compound; space group; system; method; remark; substitutional energy [eV]
ZrCo2Zn; Fm-3m; Ni substituting for Co, 1 in 16; optPBE-vdW; -; -0.1
Ti2Rh; I4/mmm; zinc at the rhodium position, 1 of 9 replaced; vdW-DF-cx; doubtful: it includes the strain energy of another functional's geometry; 1.5